## a-InGaZnO₄ (low density, 5.53 g/cc), Zn atom (bonded to 4 O at 1.91 to 2.03 Å) (the higher in coupling of 2 such), defect-free, quenched sample 1
r²SCAN with semicore states results
remark: such values missed their lab check; a learned potential made the glass
C_Q (e²qQ/h) of ⁶⁷Zn: -14.3 MHz